First-principles data

1. Bi2Se3O10(100) with an As2Te3(001) overlayer: r2SCAN+rVV10 work of separation (WoS) 0.184 J/m2, d_min (film–substrate) 3.15 angstrom, interface dipole Δ -0.147 eV
2. Pnnm PtGe2(101) on Im-3m W(110), fit 2: r2SCAN+rVV10 work of separation (WoS) 3.67 J/m2, d_min (film–substrate) 2.49 angstrom, Φ(PtGe2) − Φ(W) -0.155 eV
3. WSe2(0001) with a LaAsTe(001) overlayer: r2SCAN+rVV10 work of separation (WoS) 0.397 J/m2, d_min (film–substrate) 3.34 angstrom, interface dipole Δ 0.0192 eV
4. cubic CdSe(110) with an Ag2F(01-11) overlayer: r2SCAN+rVV10 (remark: this method failed a lab check: work of separation) work of separation (WoS) 0.891 J/m2
5. Fm-3m SrS(100) on Pm-3m CsPbBr3(100): r2SCAN+rVV10 work of separation (WoS) 0.666 J/m2, d_min (film–substrate) 2.88 angstrom, interface dipole Δ -1.06 eV
6. RbDyS2(11-20) with a PbTi3O7(101) overlayer: r2SCAN+rVV10 work of separation (WoS) 0.843 J/m2, d_min (film–substrate) 2.24 angstrom, interface dipole Δ 0.673 eV
7. C2/c ZnSiO3(100) on P21/m HfS3(001): r2SCAN+rVV10 work of separation (WoS) 0.484 J/m2, d_min (film–substrate) 2.47 angstrom, interface dipole Δ 1.04 eV
8. P63/mmc Ti2GaN(0001) on I-42d MgSiAs2(100): r2SCAN+rVV10 (remark: this method failed a lab check: work of separation) work of separation (WoS) 3.46 J/m2
9. Fm-3m Ir(111) on Ibam V6Si5(010), fit 2: r2SCAN+rVV10 work of separation (WoS) 5.29 J/m2, d_min (film–substrate) 2.27 angstrom, Φ(Ir) − Φ(V6Si5) 0.800 eV
10. MgO(100) with an AgLaOS(001) overlayer, fit 2: r2SCAN+rVV10 work of separation (WoS) 0.804 J/m2, d_min (film–substrate) 2.38 angstrom, interface dipole Δ 0.836 eV
11. P63/mmc V2AlC(0001) on Im-3m Mo(111): r2SCAN+rVV10 work of separation (WoS) 4.52 J/m2, d_min (film–substrate) 2.33 angstrom, Φ(V2AlC) − Φ(Mo) 0.876 eV
12. ErNiSb(110) with a LaGa2(10-12) overlayer: r2SCAN+rVV10 (remark: this method failed a lab check: work of separation) work of separation (WoS) 1.72 J/m2
13. CdCN2(01-12) with an YGa2(0001) overlayer: r2SCAN+rVV10 (remark: this method failed a lab check: work of separation) work of separation (WoS) 2.44 J/m2
14. Bi4Ge3O12(110) with an Au(110) overlayer, fit 3: r2SCAN+rVV10 (remark: this method failed a lab check: work of separation) work of separation (WoS) 1.10 J/m2
15. NaF(100) with a Ba2ZrO4(001) overlayer: r2SCAN+rVV10 work of separation (WoS) 0.410 J/m2, d_min (film–substrate) 2.43 angstrom, interface dipole Δ -0.0363 eV
16. TaB(111) with a Pd3B(001) overlayer: r2SCAN+rVV10 work of separation (WoS) 4.18 J/m2, d_min (film–substrate) 1.86 angstrom, Φ(Pd3B) − Φ(TaB) 0.621 eV
17. Fm-3m YB12(110) on R-3c Cr2O3(01-12): r2SCAN+rVV10 (remark: this method failed a lab check: work of separation) work of separation (WoS) 2.37 J/m2
18. Bi2SiO5(110) with a ScS(100) overlayer: r2SCAN+rVV10 (remark: this method failed a lab check: work of separation) work of separation (WoS) 1.39 J/m2
19. Sr3P2O8(01-15) with a SrZn2As2(10-11) overlayer: r2SCAN+rVV10 work of separation (WoS) 0.656 J/m2, d_min (film–substrate) 2.08 angstrom, interface dipole Δ 0.479 eV
20. SiGe(110) with an Y2BiO2(001) overlayer: r2SCAN+rVV10 (remark: this method failed a lab check: work of separation) work of separation (WoS) 2.61 J/m2
21. B6O(10-11) with a PdSb2(111) overlayer, fit 2: r2SCAN+rVV10 (remark: this method failed a lab check: work of separation) work of separation (WoS) 2.48 J/m2
22. CuInS2(110) with a TlCl(110) overlayer: r2SCAN+rVV10 work of separation (WoS) 0.554 J/m2, d_min (film–substrate) 2.55 angstrom, interface dipole Δ -1.02 eV
23. P63/mmc NbSe2(0001) on R-3 Te4O9(0001): r2SCAN+rVV10 (remark: this method failed a lab check: work of separation) work of separation (WoS) 0.310 J/m2
24. MnIr(110) with a LaS(100) overlayer: r2SCAN+rVV10 work of separation (WoS) 2.22 J/m2, d_min (film–substrate) 2.56 angstrom, Φ(LaS) − Φ(MnIr) -2.81 eV